[r2SCAN] cubic ZnS (F-43m) doped with Br on 3.12% of the S sites (8.0×10²⁰ cm⁻³), periodic charge-neutral doping, pristine r2SCAN lattice constants, SOC not included (remark: the same calculation in HSE06 missed its lab check): calculated bandgap shift upon doping, measured between the host-like band edges = -0.012 eV